crystal & space group & case & experimental value & theory & remark & electron affinity [eV] \\
\hline
KAg2AsO4 & I-42m & (100) surface, 11.8 Å film & - & revPBE+D3(BJ) & - & 4.41 \\
ZrTiP₂Cl₂ & - & point defect Ga_Ti in a sheet, 1 in 6 & - & r²SCAN & doubtful & 6.02 \\
CdSnI₃Br & Cm, no. 8 & 2D sheet, 2 layers & - & PBE0@PBE & doubtful & 3.46 \\
Cd2SeTe & P3m1 & (11-20) surface, 6.7 Å film & - & DFT-LDA & - & 3.99 \\
wurtzite GaAs & - & (112̄0) surface, 6.0 Å film & GaAs (F-43m): electron affinity 4 eV (clean surface, approximate value) & vdW-DF-C09 & - & 4.44 \\
GeSb₂Te₄ & R3m, no. 160 & 2D sheet, 1 layer & - & HSEsol & doubtful & 4.23 \\
rock salt RbF & - & (001) surface, 14.0 Å film & - & WC & - & 0.76 \\
GeSb₂Se₄ & R3m, no. 160 & 2D sheet, 1 layer & - & DFT-LDA & doubtful & 4.99 \\